Simulation summary

(001) FeGe₂NaO₆ pyroxene surface, thickness t = 5.3 Å
functional: r²SCAN
remark: not the ground state
VBM depth below vacuum: 6.72 eV

Ca₈Mg₂Rh, film, in (001) orientation,, thickness: approx. 13 Å, indexing: ordered cell
functional: TASK
E_vac − E_F: 2.68 eV